First-principles data

Sc8InGaAl2N12 (P-1), neutral point defect V_Sc (site 1 of 4), 24-atom simulation cell, with respect to the elemental phases by DFT (PBE) (remark: doubtful) -> ΔE$_f$ 8.78 eV